compound  symmetry  system  functional  remark  highest stable charge state [e]  lowest value of q among the stable charge states [e]
rhombohedral BaTiO3  R3m  interstitial H  DD-RSH-CAM  a lower state may be missing; a further charge may be stable; not checked against measurements  1  0.00